{"compound": "La₂MgNi₂", "space_group": "Immm, #71", "method": "r²SCAN", "La-5d N(E_F) per eV per La atom": 1.08, "La-4f N(E_F) per eV per La atom": 0.099, "Ni-3d N(E_F) per eV per Ni atom": 0.54}
{"compound": "La₃Mg", "space_group": "Pm-3m, #221", "method": "r²SCAN", "La-5d N(E_F) per eV per La atom": 1.21, "La-4f N(E_F) per eV per La atom": 0.10}
{"compound": "Al₁₃Mn₂", "space_group": "P-1, #2", "method": "r²SCAN", "Mn-3d N(E_F) per eV per Mn atom": 0.83, "Al-3p N(E_F) per eV per Al atom": 0.21}
{"compound": "Mg₂MoPd₉", "space_group": "P4/mmm, #123", "method": "r²SCAN", "Mo-4d N(E_F) per eV per Mo atom": 1.28, "Pd-4d N(E_F) per eV per Pd atom": 0.56}
{"compound": "As₃Ca₂GaRh₄", "space_group": "P-4m2, #115", "method": "r²SCAN", "Ca-3d N(E_F) per eV per Ca atom": 0.32, "Rh-4d N(E_F) per eV per Rh atom": 0.46, "Ga-4s N(E_F) per eV per Ga atom": 0.050, "Ga-4p N(E_F) per eV per Ga atom": 0.41, "As-4s N(E_F) per eV per As atom": 0.022, "As-4p N(E_F) per eV per As atom": 0.35}
{"compound": "Zn2GaTe4", "space_group": "I-42m", "method": "r2SCAN+rVV10", "Zn-3d N(E_F) per eV per Zn atom": 0.032, "Ga-4s N(E_F) per eV per Ga atom": 0.010, "Ga-4p N(E_F) per eV per Ga atom": 0.056, "Te-5s N(E_F) per eV per Te atom": 0.012, "Te-5p N(E_F) per eV per Te atom": 0.86}
{"compound": "AlAu₅Sn₄", "space_group": "P-1, #2", "method": "r²SCAN", "Au-5d N(E_F) per eV per Au atom": 0.084, "Al-3p N(E_F) per eV per Al atom": 0.37, "Sn-5s N(E_F) per eV per Sn atom": 0.083, "Sn-5p N(E_F) per eV per Sn atom": 0.46}
{"compound": "CoTi₅", "space_group": "Cmcm, #63", "method": "r²SCAN", "Ti-3d N(E_F) per eV per Ti atom": 1.03, "Co-3d N(E_F) per eV per Co atom": 0.37}
{"compound": "CuS₂Zn", "space_group": "R3m, #160", "method": "r²SCAN", "Cu-3d N(E_F) per eV per Cu atom": 0.65, "Zn-3d N(E_F) per eV per Zn atom": 0.030, "S-3p N(E_F) per eV per S atom": 0.54}
{"compound": "F₈KZr₂", "space_group": "C2/m, #12", "method": "r²SCAN", "Zr-4d N(E_F) per eV per Zr atom": 1.23, "F-2p N(E_F) per eV per F atom": 0.036}
{"compound": "Y3WAl3Ge2", "space_group": "P-62m", "method": "r²SCAN", "Y-4d N(E_F) per eV per Y atom": 0.34, "W-5d N(E_F) per eV per W atom": 0.79, "Al-3p N(E_F) per eV per Al atom": 0.19, "Ge-4s N(E_F) per eV per Ge atom": 0.017, "Ge-4p N(E_F) per eV per Ge atom": 0.14}
{"compound": "Ag₅Ca₆Si", "space_group": "Cmmm, #65", "method": "r²SCAN", "Ca-3d N(E_F) per eV per Ca atom": 0.51, "Ag-4d N(E_F) per eV per Ag atom": 0.027, "Si-3p N(E_F) per eV per Si atom": 0.39}
{"compound": "AuNi₂Se₃", "space_group": "P-3m1, #164", "method": "r²SCAN", "Ni-3d N(E_F) per eV per Ni atom": 0.30, "Au-5d N(E_F) per eV per Au atom": 0.17, "Se-4p N(E_F) per eV per Se atom": 0.17}
{"compound": "Ca₂GaNi₄Si₃", "space_group": "P-4m2, #115", "method": "r²SCAN", "Ca-3d N(E_F) per eV per Ca atom": 0.43, "Ni-3d N(E_F) per eV per Ni atom": 0.59, "Ga-4s N(E_F) per eV per Ga atom": 0.044, "Ga-4p N(E_F) per eV per Ga atom": 0.47, "Si-3p N(E_F) per eV per Si atom": 0.48}
{"compound": "Ga₂LaRhRu", "space_group": "I-4m2, #119", "method": "r²SCAN", "La-5d N(E_F) per eV per La atom": 0.55, "La-4f N(E_F) per eV per La atom": 0.040, "Ru-4d N(E_F) per eV per Ru atom": 0.38, "Rh-4d N(E_F) per eV per Rh atom": 0.13, "Ga-4s N(E_F) per eV per Ga atom": 0.021, "Ga-4p N(E_F) per eV per Ga atom": 0.21}
{"compound": "AuBaPtSn₂", "space_group": "P4/nmm, #129", "method": "r²SCAN", "Ba-5d N(E_F) per eV per Ba atom": 0.53, "Pt-5d N(E_F) per eV per Pt atom": 0.24, "Au-5d N(E_F) per eV per Au atom": 0.11, "Sn-5s N(E_F) per eV per Sn atom": 0.045, "Sn-5p N(E_F) per eV per Sn atom": 0.55}
{"compound": "Nb5Pt3", "space_group": "Cmmm", "method": "r²SCAN", "Nb-4d N(E_F) per eV per Nb atom": 0.76, "Pt-5d N(E_F) per eV per Pt atom": 0.34}
{"compound": "Al₄CaCu", "space_group": "Cmcm, #63", "method": "r²SCAN", "Ca-3d N(E_F) per eV per Ca atom": 0.30, "Cu-3d N(E_F) per eV per Cu atom": 0.049, "Al-3p N(E_F) per eV per Al atom": 0.20}
{"compound": "AlMgZnZr", "space_group": "Pmmm, #47", "method": "r²SCAN", "Zr-4d N(E_F) per eV per Zr atom": 0.96, "Zn-3d N(E_F) per eV per Zn atom": 0.010, "Al-3p N(E_F) per eV per Al atom": 0.16}
{"compound": "MgGaSn2", "space_group": "P4/mmm", "method": "r²SCAN", "Ga-4s N(E_F) per eV per Ga atom": 0.14, "Ga-4p N(E_F) per eV per Ga atom": 0.28, "Sn-5s N(E_F) per eV per Sn atom": 0.093, "Sn-5p N(E_F) per eV per Sn atom": 0.45}
{"compound": "AgAu₂Mg", "space_group": "Pmmn, #59", "method": "r²SCAN", "Ag-4d N(E_F) per eV per Ag atom": 0.034, "Au-5d N(E_F) per eV per Au atom": 0.056}
{"compound": "In₁₁Ni₆Y₅", "space_group": "Cmmm, #65", "method": "r²SCAN", "Y-4d N(E_F) per eV per Y atom": 0.47, "Ni-3d N(E_F) per eV per Ni atom": 0.53, "In-5s N(E_F) per eV per In atom": 0.037, "In-5p N(E_F) per eV per In atom": 0.23}
{"compound": "Sr2Pt4As2P", "space_group": "I-4m2", "method": "r²SCAN", "Sr-4d N(E_F) per eV per Sr atom": 0.22, "Pt-5d N(E_F) per eV per Pt atom": 0.82, "As-4s N(E_F) per eV per As atom": 0.023, "As-4p N(E_F) per eV per As atom": 0.54, "P-3p N(E_F) per eV per P atom": 0.37}
{"compound": "Ba₂FeO₆Re", "space_group": "I4/mmm, #139", "method": "r2SCAN+U", "Ba-5d N(E_F) per eV per Ba atom": 0.061, "Fe-3d N(E_F) per eV per Fe atom": 0.065, "Re-5d N(E_F) per eV per Re atom": 1.48, "O-2p N(E_F) per eV per O atom": 0.17}